The etch step *InF2 + HF(g) → *InF2-F + H (on 1 O), where F is shared with In and In (HF splitting its H-F bond; once the site has reacted with 2 HF) on pristine bixbyite In₂O₃(111) (computational cell spanning 1.78 nm² in the surface plane) was studied in HSE06-D3(BJ)//r2SCAN+rVV10 (remark: not checked against measurements; an adsorbed atom ends beneath the surface; other bonds change too), where its reaction energy of the same dissociation, from separated reactants to the lowest product found (bonding may differ from the equation) equals -0.66 eV. The etch step *GeBr2 + HBr(g) → *GeBr2-Br + H (on 1 O) (HBr splitting its H-Br bond; once the site has reacted with 2 HBr) on clean rutile GeO₂(110) surface (computational cell spanning 1.07 nm² in the surface plane) was studied in RPBE//r2SCAN+rVV10 (remark: not checked against measurements; an adsorbed atom ends beneath the surface; other bonds change too; sensitive to the slab's thickness), where its reaction energy of the same dissociation, from separated reactants to the lowest product found (bonding may differ from the equation) equals -0.79 eV. Within HSE06-D3(BJ)//r2SCAN+rVV10, the etch step HBr(g) → Br (on 1 Si) + H (on 1 N) (HBr splitting its H-Br bond, starting over Si and N) on bare β-Si3N4(10-10) (1.32 nm² cell) (remark: not checked against measurements; other bonds change too) is found to have a reaction energy of the same dissociation, from separated reactants to the lowest product found (bonding may differ from the equation) of -4.30 eV.